Formula & System & Method & Result \\
\hline
an intermediate of the gas-phase ligand exchange TiBr4 + BH3 → TiHBr3 + BH2Br & singlet, with both the old and the new bonds & ωB97X-D3(BJ) & Ti-Br bond length (bond that breaks during the reaction) 2.62 Å; Mayer bond order of the Ti–Br bond broken in the reaction 0.53; B-H bond length (bond that breaks during the reaction) 1.25 Å; Mayer bond order of the B–H bond broken in the reaction 0.70; titanium–hydrogen distance for the bond that the reaction forms 1.97 Å; MBO of the Ti–H bond that forms in the reaction 0.26 \\
gaseous TiBr4⁻ & doublet, anion of: titanium tetrabromide & ωB97X-D3(BJ) & distance between the central Ti atom and a coordinating Br atom 2.420 Å; smallest bromine–titanium–bromine angle 106 °; largest bromine–titanium–bromine bond angle 112 ° \\
ligand redistribution TiBr4(g) + BCl3(g) → TiBr3Cl(g) + BBrCl2(g) & - & ωB97X-D3(BJ) & length of the reacting Ti–Br bond in the first reactant 2.30 Å; Mayer bond order of the reacting Ti-Br bond in the first reactant 1.24; Ti partial charge in the first reactant (Hirshfeld scheme) 0.30 e; B–Cl bond length (reacting bond, second reactant) 1.74 Å; Mayer bond order in reactant 2 of the B–Cl bond involved in the reaction 1.33; boron partial charge in reactant 2 (Hirshfeld scheme) 0.16 e \\
the gas-phase ligand exchange TiBr4 + SiH(CH3)3 → TiHBr3 + SiBr(CH3)3 & - & ωB97X-D3(BJ) & length of the reacting Ti–Br bond in the first reactant 2.30 Å; Mayer bond order of the reacting Ti-Br bond in the first reactant 1.24; Ti partial charge in the first reactant (Hirshfeld scheme) 0.30 e; Si–H bond length (reacting bond, second reactant) 1.49 Å; Mayer bond order in reactant 2 of the Si–H bond involved in the reaction 0.94; silicon partial charge in reactant 2 (Hirshfeld scheme) 0.36 e \\